First-principles data

## CaLa2Fe3O9 (Pnma)
r²SCAN results
Weiss temperature: -477 K

## Ti7Co6 (R-3m)
r²SCAN results
shortest Ti–Co bond length: 2.41 Å
Ti–Ti nearest-neighbor distance: 2.59 Å

## Fe₃Rh₃Pt₂ (Pmmm)
r²SCAN results
total spin moment M_spin with spin–orbit coupling (SOC): 3.35 μB per formula unit

## fcc samarium
r²SCAN results
real part ε_1 of the complex permittivity for 633 nm light: -7.9
ε_2 at 633 nm: 18

## K₃PuI₆ (P2₁/c)
r2SCAN+U results
Pu atomic magnetic moment μ(Pu): 4.93 μ_B

## PtCu2Ga2 (C2/m)
r²SCAN results
Ga quadrupolar coupling magnitude: 22.1 MHz
highest pure quadrupole resonance frequency of gallium: 12.4 MHz

## La₂Pr₂O₄Se₃ (Amm2)
r²SCAN results
n-type DOS effective mass: 0.68 m0
300 K effective density of conduction-band states N_C: 1.4e+19 cm⁻³
energy difference between the first and second conduction bands: 1.28 eV
effective mass of holes: 0.54 m0
hole DOS effective mass: 2.5 m0
effective density of states for holes at T = 300 K: 9.9e+19 cm⁻³

## La₂AgIn (P4/mmm)
r²SCAN results
volume: 29.3 A^3/atom

## ScPt₆Al (P4/mmm)
r²SCAN results
Al quadrupolar coupling magnitude: 0.583 MHz
highest pure quadrupole resonance frequency of aluminum: 0.175 MHz

## La₄YS₅ (I4/m)
r²SCAN results
intensity reflection coefficient at 450 nm: 25 %
intensity reflection coefficient at 550 nm: 30 %
intensity reflection coefficient at 633 nm: 65 %
intensity reflection coefficient at 650 nm: 69 %

## KCo(CO₃)(PO₄) (P1̄)
r2SCAN+U results
effective density of states for holes at T = 300 K: 2.4e+20 cm⁻³
spacing between the uppermost valence band and the next one of like spin: 0.04 eV
ΔE to VB top of opposite spin: 0.10 eV

## HfNbMo4 (Cmmm)
r²SCAN results
G-modulus: 99.3 GPa
E: 258 GPa
Poisson ratio: 0.30
density: 10.8 g cm⁻³
hydrostatic bulk modulus: 216 GPa
Ranganathan–Ostoja-Starzewski anisotropy index: 0.27

## C₁₈H₁₇N₃S₂ (P2₁)
HSE results
calculated band gap E_g: 3.14 eV

## LiCaSn (P-6m2)
r²SCAN results
calculated fundamental gap including spin–orbit effects: 0.00 eV

## Ta₄SiTe₄ (Pbam)
r2SCAN+rVV10 results
band center ε_5p − E_F of occupied Te states: -2.86 eV

## Ni₄Al₃Ge (R3)
r²SCAN results
ε″ (interband, 3 eV): 14
ε″ (interband, 5 eV): 11